Computed values

[r²SCAN] Y5In in Cm: net magnetic moment = 0.00 μB per atom
[r²SCAN+U] NiTcF6 in R-3: net magnetic moment = 0.12 μB per atom
[r²SCAN] SrNi6P2 in Cmmm: net magnetic moment = 0.20 μB per atom
[r²SCAN] YCoNiP2 in I-4m2: net magnetic moment = 0.00 μB per atom
[r²SCAN] HfAg2 in I4/mmm: net magnetic moment = 0.12 μB per atom
[r²SCAN+rVV10] KPdInCl6 in P312: net magnetic moment = 0.00 μB per atom
[r²SCAN+rVV10] Fr4CrTe4 in I-42m: net magnetic moment = 0.00 μB per atom
[r²SCAN+U] FrTi3F9 in C2/m: net magnetic moment = 0.31 μB per atom
[r²SCAN+U] Na2CoP2O7 in P42/mnm: net magnetic moment = 0.00 μB per atom
[r²SCAN] AgNiSe2 in P63/mmc: net magnetic moment = 0.00 μB per atom
[r²SCAN] Ag3TiF8 in C222: net magnetic moment = 0.08 μB per atom
[r²SCAN] HfNiRhPd in Pmmm: net magnetic moment = 0.15 μB per atom
[r²SCAN+U+rVV10] (NH4)2FeF5·H2O in Pbcn: net magnetic moment = 0.00 μB per atom
[r²SCAN] Hf6CoZn2 in P-62m: net magnetic moment = 0.09 μB per atom
[r²SCAN] Ac2Mn2O3Se2 in I4/mmm: net magnetic moment = 0.00 μB per atom
[r²SCAN+U] BaMg30MnO32 in P4/mmm: net magnetic moment = 0.08 μB per atom